With HSE06 hybrid DFT, we obtain for trigonal AlGa2Pt2 [P-3m1] a D(E) averaged from about 0.2 eV below to about 0.2 eV above E_F of 0.156 states/eV per atom.
Calculations on a (10-10)-oriented slab of GaPdMg (about 8 Å thick, orientation given in the ordered crystal's axes, with aluminum in place of the outermost gallium) with MS0 yield a D(E) averaged from about 0.2 eV below to about 0.2 eV above E_F of 0.430 states/eV per atom.
With HSE12s, we obtain for monoclinic InCu2Se2S(010) [Cc] (11.7 Å thick layer) a D(E) averaged from about 0.2 eV below to about 0.2 eV above E_F of 0.499 states/eV per atom.
With r2SCAN meta-GGA, we obtain for tetragonal AlRu3Ta4(110) [P4/mmm] (10.6 Å thick layer) a D(E) averaged from about 0.2 eV below to about 0.2 eV above E_F of 0.516 states/eV per atom.
With r2SCAN meta-GGA, we obtain for rhombohedral Ag3Mg4Ge(11-20) [R-3m] (4.7 Å thick layer) a D(E) averaged from about 0.2 eV below to about 0.2 eV above E_F of 0.380 states/eV per atom.
With optB86b-vdW, we obtain for tetragonal SnIn2Ag2(100) [P4/mbm] (16.4 Å thick layer) (remark: doubtful) a D(E) averaged from about 0.2 eV below to about 0.2 eV above E_F of 0.371 states/eV per atom.
With GGA-PBEsol, we obtain for tetragonal Bi2InY [P4/mmm] a D(E) averaged from about 0.2 eV below to about 0.2 eV above E_F of 0.545 states/eV per atom and a Fermi velocity averaged over the Fermi surface of 6.582 10⁵ m/s.
Calculations on monoclinic Mo2V(001) [C2/m] (17.4 Å thick layer) with r2SCAN+rVV10 yield a D(E) averaged from about 0.2 eV below to about 0.2 eV above E_F of 0.637 states/eV per atom.